1. francium yttrium lutetium sulfide Fr3YLu2S6 (space group C2/m): r²SCAN+SOC (remark: doubtful) mean electron mass 0.44 m_e